When a (001) slab of manganese cobalt palladium antimonide (Mn2Co2PdSb2) in P-4m2 (slab: large) is calculated with DFT (r2SCAN), the r²SCAN adsorption energy of O is 0.97 eV.